First-principles data

r²SCAN run on low-density amorphous InGaZnO4 (4.75 g/cm³), In atom (neighbours O at 2.08, 2.12, 2.19, 2.28, 2.37 and 2.37 Å; nearest metal Zn at 3.13 Å; 2.61 Å from the defect) at interstitial H (charge +1; as a hydroxyl; nearest metals In at 2.6 Å, In at 2.6 Å, Zn at 2.8 Å, In at 2.8 Å and Zn at 3.0 Å) (remark: such values missed their lab check, which had only other elements; a learned potential made the glass) finished: quadrupole coupling constant C_Q of ¹¹⁵In = -282 MHz, asymmetry parameter of the nuclear quadrupole interaction = 0.42
LAK on r2SCAN geometries run on a-InGaZnO (In:Ga:Zn = 2:2:1), In atom (bonded to 7 O at 2.11 to 2.47 Å), non-defective cell, melt-quench realization 2 (remark: such values missed their lab check, which had only other elements; a learned potential made the glass) finished: quadrupole coupling constant C_Q of ¹¹⁵In = 209 MHz